First-principles data

## NiRhSn2 in No. 58
DFT-r2SCAN results
mean Bader basin volume (Ni): 14.3 Å³
mean Bader basin volume (Rh): 19.3 Å³
mean Bader basin volume (Sn): 19.6 Å³

## Mn(PO4)(OH) in No. 2
DFT-HSE06 results
sizes of the largest moments within atomic spheres (Mn): 2.62 μB